Computed values

the aqueous cleavage of the Ti-N bond of Ti(NH2)3-NHTi(NH2)3 (a cluster model of a nitrogen-rich nitride of Ti) by HF with H3O⁺, 3 further explicit waters, etchant at 1 mol/L, its parts already together, a path on which the metal first binds the new group | r2SCAN-D4/SMD//B3LYP-D4 (remark: this method missed its lab check; the vibrations don't confirm a saddle; includes the metal's uptake of water; the metal may hold too few waters; forms with a further bridge, which can be much lower, were left out) | Gibbs energy of the third transition state relative to the separated reactants (Ti-N breaks, 25 °C) -443.7 kJ/mol
the aqueous cleavage of the Si-C bond of Si(OSiH3)2(OH)-CH3 (a cluster model of a low-k organosilicate) by acid hydrolysis with H3O⁺, 3 further explicit waters, etchant at 1 mol/L, dissociative path | ωB97M-V/SMD//B3LYP-D4 (remark: this method missed its lab check; no saddle was found, so a constrained structure stands in for it; in ωB97M-V/SMD it lies below a neighboring minimum, so is no barrier from that side; probably too high, as the hydronium must stay beside the bond) | Gibbs energy of the third transition state relative to the separated reactants (Si-O forms, Si-C breaks and H transfer, 25 °C) 182.4 kJ/mol
cleavage of the Si–O bond by aqueous HF2⁻ in the Si(OSiH3)2(OH)-OH cluster model of SiO2, 3 further explicit waters, etchant at 1 mol/L, associative path | LC-ωPBE-D3(BJ)/SMD//B3LYP-D4 (remark: this method missed its lab check; in ωB97M-V/SMD it lies below a neighboring minimum, so is no barrier from that side) | Gibbs energy of the third transition state relative to the separated reactants (Si-O breaks, 25 °C) 37.4 kJ/mol
cleavage of the Si–O bond by NH3 in water for the SiF3-OSi(OH)3 cluster model of SiO2, 3 further explicit waters, etchant at 1 mol/L, associative path | ωB97M-V/SMD//B3LYP-D4 (remark: this method missed its lab check; in ωB97M-V/SMD it lies below a neighboring minimum, so is no barrier from that side) | Gibbs energy of the third transition state relative to the separated reactants (2 H transfers, 25 °C) 8.9 kJ/mol | Gibbs energy of the fourth transition state relative to the separated reactants (H transfer, 25 °C) 6.3 kJ/mol
the aqueous cleavage of the Si-C bond of SiF3-CH(SiH3)2 (a cluster model of SiC or SiCO) by OH⁻, 3 further explicit waters, etchant at 1 mol/L, associative path | DLPNO-CCSD(T)/CBS//B3LYP-D4 plus ωB97M-V/SMD solvation (remark: this method missed its lab check; in ωB97M-V/SMD it lies below a neighboring minimum, so is no barrier from that side) | Gibbs energy of the third transition state relative to the separated reactants (4 H transfers, 25 °C) 47.2 kJ/mol
wet-etch step in which aqueous HF cleaves the Si-Si bond of the SiH2(OH)-Si(SiH3)2GeH3 cluster representing SiGe, 3 further explicit waters, etchant at 1 mol/L, associative path | ωB97M-V/SMD//B3LYP-D4 (remark: this method missed its lab check; in ωB97M-V/SMD it lies below a neighboring minimum, so is no barrier from that side) | Gibbs energy of the third transition state relative to the separated reactants (H transfer, 25 °C) 41.8 kJ/mol
aqueous-phase Ge–N bond scission by F⁻ in the model cluster Ge(OH)3-NHGe(OH)3 for the oxidised surface of germanium nitride, 3 further explicit waters, etchant at 1 mol/L, associative path | PBE0-D3(BJ)/SMD//B3LYP-D4 (remark: this method missed its lab check; in ωB97M-V/SMD it lies below a neighboring minimum, so is no barrier from that side) | Gibbs energy of the third transition state relative to the separated reactants (H transfer, 25 °C) 19.3 kJ/mol
Si-O bond breaking by H2O, with assistance from HF, in the water-solvated Si(OSiH3)F2-OSiH3 cluster model of SiO2, 3 further explicit waters, etchant at 1 mol/L, associative path | r2SCAN-D4/SMD//B3LYP-D4 (remark: this method missed its lab check; in ωB97M-V/SMD it lies below a neighboring minimum, so is no barrier from that side) | Gibbs energy of the third transition state relative to the separated reactants (H transfer, 25 °C) 50.2 kJ/mol
H2O2-induced oxidation in water of the Ga–P linkage in a Ga(OH)2(H2O)–PH2 cluster representing GaP, 3 further explicit waters, etchant at 1 mol/L, multistep oxidation | PBE0-D3(BJ)/SMD//B3LYP-D4 (remark: this method missed its lab check; in ωB97M-V/SMD it lies below a neighboring minimum, so is no barrier from that side; includes the metal's uptake of water; the metal may hold too few waters) | Gibbs energy of the third transition state relative to the separated reactants (Ga-P breaks, 25 °C) -306.3 kJ/mol
water-induced Si–Ge bond scission in aqueous Si(GeH3)F2-GeH3 (a molecular model of SiGe), 3 further explicit waters, in pure water, associative path | PBE0-D3(BJ)/SMD//B3LYP-D4 (remark: this method missed its lab check; in ωB97M-V/SMD it lies below a neighboring minimum, so is no barrier from that side) | Gibbs energy of the third transition state relative to the separated reactants (2 H transfers, 25 °C) 35.9 kJ/mol
the aqueous cleavage of the Si-Ge bond of Si(OSiH3)3-GeH3 (a cluster model of SiGe under its native oxide) by water, 3 further explicit waters, in pure water, associative path | r2SCAN-D4/SMD//B3LYP-D4 (remark: this method missed its lab check; in ωB97M-V/SMD it lies below a neighboring minimum, so is no barrier from that side) | Gibbs energy of the third transition state relative to the separated reactants (H transfer, 25 °C) 30.7 kJ/mol
cleavage of the Ge–O bond by aqueous HF2⁻ in the Ge(OH)2F-OGe(OH)3 cluster model of GeO2, 3 further explicit waters, etchant at 1 mol/L, associative path | r2SCAN-D4/SMD//B3LYP-D4 (remark: this method missed its lab check; in ωB97M-V/SMD it lies below a neighboring minimum, so is no barrier from that side) | Gibbs energy of the third transition state relative to the separated reactants (H transfer, 25 °C) -37.1 kJ/mol
aqueous reaction in which F⁻ breaks the Ge-Ge bond of the Ge model cluster GeH2(OH)-GeH3, 3 further explicit waters, etchant at 1 mol/L, associative path | LC-ωPBE-D3(BJ)/SMD//B3LYP-D4 (remark: this method missed its lab check; no saddle was found, so a constrained structure stands in for it; in ωB97M-V/SMD it lies below a neighboring minimum, so is no barrier from that side) | Gibbs energy of the third transition state relative to the separated reactants (Ge-O forms, 25 °C) 131.6 kJ/mol
the aqueous cleavage of the Si-O bond of SiF3-OSi(OH)2F (a cluster model of SiO2) by acid hydrolysis with H3O⁺, 3 further explicit waters, etchant at 1 mol/L, associative path | ωB97M-V/C-PCM//B3LYP-D4 (remark: this method missed its lab check; in ωB97M-V/SMD it lies below a neighboring minimum, so is no barrier from that side; probably too high, as the hydronium must stay beside the bond) | Gibbs energy of the third transition state relative to the separated reactants (H transfer, 25 °C) 89.2 kJ/mol
aqueous cleavage of the Si-O bond of Si(OH)3-OAs(OH)2 (a cluster model of arsenic-doped oxide) by HF with H3O⁺, 3 further explicit waters, etchant at 1 mol/L, its parts already together, associative path | PBE0-D3(BJ)/SMD//B3LYP-D4 (remark: this method missed its lab check; in ωB97M-V/SMD it lies below a neighboring minimum, so is no barrier from that side) | Gibbs energy of the third transition state relative to the separated reactants (H transfer, 25 °C) 30.3 kJ/mol
splitting of the silicon model compound Si(SiH3)2(OH)-SiH3 at the Si-Si bond by the F⁻ anion in water, 2 further explicit waters, etchant at 1 mol/L, associative path | DLPNO-CCSD(T)/CBS//B3LYP-D4 plus ωB97M-V/SMD solvation (remark: this method missed its lab check; in ωB97M-V/SMD it lies below a neighboring minimum, so is no barrier from that side) | Gibbs energy of the third transition state relative to the separated reactants (H transfer, 25 °C) 42.4 kJ/mol
Si–N bond-breaking reaction between OH⁻ and a cluster mimicking silicon nitride (Si(NHSiH3)(NH2)2-NH2) under aqueous conditions, 3 further explicit waters, etchant at 1 mol/L, associative path | DLPNO-CCSD(T)/CBS//B3LYP-D4 plus ωB97M-V/SMD solvation (remark: this method missed its lab check; in ωB97M-V/SMD it lies below a neighboring minimum, so is no barrier from that side) | Gibbs energy of the third transition state relative to the separated reactants (Si-N breaks, 25 °C) 22.7 kJ/mol
water-induced Si–N bond scission in aqueous Si(CH3)(NH2)2-NHSiH3 (a molecular model of SiCN), 3 further explicit waters, in pure water, associative path | ωB97M-V/C-PCM//B3LYP-D4 (remark: this method missed its lab check; in ωB97M-V/SMD it lies below a neighboring minimum, so is no barrier from that side) | Gibbs energy of the third transition state relative to the separated reactants (H transfer, 25 °C) 39.1 kJ/mol
Si-O bond breaking by H2O, with assistance from H2SO4, in the water-solvated Si(OH)2F-OSiH3 cluster model of SiO2, 3 further explicit waters, etchant at 1 mol/L, its parts already together, associative path | PBE0-D3(BJ)/SMD//B3LYP-D4 (remark: this method missed its lab check; in ωB97M-V/SMD it lies below a neighboring minimum, so is no barrier from that side) | Gibbs energy of the third transition state relative to the separated reactants (H transfer, 25 °C) 54.2 kJ/mol
aqueous cleavage of the Si-O bond of SiF-O at a corner of the cage Si4O6, whose other corners bear H (a cluster model of SiO2) by H3PO4, 3 further explicit waters, etchant at 1 mol/L, associative path | ωB97M-V/C-PCM//B3LYP-D4 (remark: this method missed its lab check; in ωB97M-V/SMD it lies below a neighboring minimum, so is no barrier from that side) | Gibbs energy of the third transition state relative to the separated reactants (H transfer, 25 °C) 24.0 kJ/mol
neutral Si–N hydrolysis of Si(NHSiH3)(OH)2-NHSiH3 (Si3N4 cluster model) in water, 3 further explicit waters, in pure water, associative path | PBE0-D3(BJ)/SMD//B3LYP-D4 (remark: this method missed its lab check; in ωB97M-V/SMD it lies below a neighboring minimum, so is no barrier from that side) | Gibbs energy of the third transition state relative to the separated reactants (Si-N breaks, 25 °C) 28.7 kJ/mol
the aqueous cleavage of the Si-O bond of Si(OH)3-OSiH3 (a cluster model of SiO2) by two HF, 3 further explicit waters, etchant at 1 mol/L, its parts already together, associative path | LC-ωPBE-D3(BJ)/SMD//B3LYP-D4 (remark: this method missed its lab check; in ωB97M-V/SMD it lies below a neighboring minimum, so is no barrier from that side) | Gibbs energy of the third transition state relative to the separated reactants (Si-O breaks, 25 °C) 47.0 kJ/mol
aqueous cleavage of the Ti-N bond of Ti(OH)3-NHTi(OH)3 (a cluster model of the oxidised surface of a nitride of Ti) by NH2OH (by its O), 3 further explicit waters, etchant at 1 mol/L, a path on which the metal first binds the new group | LC-ωPBE-D3(BJ)/SMD//B3LYP-D4 (remark: this method missed its lab check; no saddle was found, so a constrained structure stands in for it; includes the metal's uptake of water; the metal may hold too few waters; forms with a further bridge, which can be much lower, were left out) | Gibbs energy of the third transition state relative to the separated reactants (Ti-N breaks, 25 °C) -4.2 kJ/mol
the aqueous cleavage of the Si-N bond of Si(OH)2F-NHSiH3 (a cluster model of silicon nitride) by water (helped by H3PO4), 3 further explicit waters, etchant at 1 mol/L, associative path | LC-ωPBE-D3(BJ)/SMD//B3LYP-D4 (remark: this method missed its lab check; in ωB97M-V/SMD it lies below a neighboring minimum, so is no barrier from that side) | Gibbs energy of the third transition state relative to the separated reactants (H transfer, 25 °C) 28.8 kJ/mol